Calculations on rhombohedral HfSeH2 (space group R3m, #160) (-2.25% biaxial strain in the (0001) plane) with vdW-DF3-opt1 (remark: without LO-TO splitting) yield an ω_max(Γ) of 1517 cm-1.

Calculations on tetragonal Fe5Ni (space group P4/mmm, #123) with DFT (PBEsol) (remark: not the ground state; without LO-TO splitting) yield an ω_max(Γ) of 336 cm-1.

Calculations on rhombohedral CdNiC2O6 (space group R-3, #148) (+2% biaxial strain in the (0001) plane) with HSE06 hybrid DFT (remark: without LO-TO splitting) yield an ω_max(Γ) of 1444 cm-1.

With r2SCAN meta-GGA, we obtain for In3AlAs4 (space group R3m) (+2.4% uniaxial strain along [11-20]) (remark: without LO-TO splitting) an ω_max(Γ) of 356 cm-1.